Calculated properties

Calculations on monoclinic PbZrO₃ [P2₁/c] (temperature: 300 K) with r²SCAN yield a lattice thermal conductivity along the a axis of 2.4 W/m·K, a κph ∥ b of 3.2 W/m·K and a lattice thermal conductivity along [001] of 2.8 W/m·K. Experiment gives PbZrO3 (Pbam) a thermal conductivity of 0.0136 W/(cm K) (ceramic, 345.2 K, 74.5% dense, measured in vacuum).
Calculations on CaCrTeO6 [P-31c] with r²SCAN yield a calculated minimum vertical gap between the valence and conduction bands of 0.94 eV and a calculated energy gap including spin-orbit interaction of 0.88 eV.
With HSE06 + SOC, we obtain for p-type conduction in tetragonal Cu₂MgSnTe₄ [I4̄] a S at carrier concentration 1e+18 cm⁻³ and T = 300 K of 439 μV/K, a S at carrier concentration 1e+19 cm⁻³ and T = 300 K of 248 μV/K, a S at carrier concentration 1e+20 cm⁻³ and T = 300 K of 95 μV/K and a S at carrier concentration 1e+21 cm⁻³ and T = 300 K of 29 μV/K.
With r2SCAN+U, we obtain for CdVO3 [Pnma] (at 600 K) a phononic part of the thermal conductivity of 1.9 W/m·K, a phonon thermal conductivity of the isotopically pure crystal of 1.9 W/m·K, a phonon thermal conductivity for a grain size of 100 nm of 1.6 W/m·K, a phonon thermal diffusivity of 0.68 mm²/s, an isochoric heat capacity per unit volume of 2.85 MJ/(m³ K) and a heat-capacity-weighted phonon–phonon linewidth in per cent of frequency of 5.9.